DFT results

Formula; Symmetry; System; Method; Remark; Result
YAsO2S; P3m1; -; r2SCAN+rVV10; -; hole eff. mass (directional harmonic avg.) 0.669 m_0
InSnRbCl6; P312; -; HSE06 hybrid DFT; -; calculated bandgap 3.83 eV
CoFeMn2Ba2P4; C222; under 6 GPa; DFT (PBEsol); -; frequency of the lowest Γ-point optical mode (negative values denote imaginary frequencies) 108.7 1/cm
AgPtY2; Fm-3m; -; DFT (PBEsol); doubtful: two programs disagree under PBEsol; electron-phonon interaction constant lambda 0.469
MnC4; Pnnm; on the lattice of MnB4; DFT (PBEsol); -; "average nearest-neighbor distance 1.470 Å; mean first-shell distance at the C site 1.827 Å"
TiTaMo2; F-43m; -; DFT-LDA; -; calculated bandgap 0.00 eV
MgZnS2; Pmc21; -; DFT (PBEsol); -; formation energy per atom -1.11 eV per atom
La2GaAl2Ge; P-6m2; +1% biaxial strain in the (0001) plane, other dimensions held; WC; -; "density of states within about 0.2 eV of the Fermi energy 0.450 states/eV per atom; E(ε) − E(0) 2.883 meV atom⁻¹; avg. in-plane stress (+ = tension) 1.948 GPa"
antiperovskite Mn3InN; Pm-3m; -; DFT (PBEsol); -; "density of states within about 0.2 eV of the Fermi energy 0.789 states/eV per atom; DOS spin polarization near EF -30.48 %; largest atomic spin magnetic moment 1.018 Bohr magnetons"
GaCdCuS3; Cm; +1.5% equibiaxial strain in (001); PBE0; -; calculated direct band gap 2.072 eV
AlNaAsH; P63mc; -; HSE06 hybrid DFT; -; frequency of the lowest Γ-point optical mode (negative values denote imaginary frequencies) 57.03 1/cm
PbSnSr6NF; F-43m; -; HSE06 hybrid DFT; -; "calculated direct band gap 0.345 eV; hole eff. mass (directional harmonic avg.) 0.071 m_0"
AgCuAl2Te4; I-4; +2% biaxial strain in the (100) plane; DFT (PBEsol); doubtful; static dielectric constant κ 11.6
Ra2NaO6Br; Fm-3m; -1% equibiaxial strain in (001); HSE06 hybrid DFT; -; calculated direct band gap 2.853 eV
IrPtMo5Nb; Pmm2; -; r2SCAN+SOC; -; mean atomic volume 15.7 Å3/atom
Ti2Nb2CN3; P2/m; cell parameters taken from Nb2Mo2CN3; r2SCAN meta-GGA; -; density of states within about 0.2 eV of the Fermi energy 0.470 states/eV per atom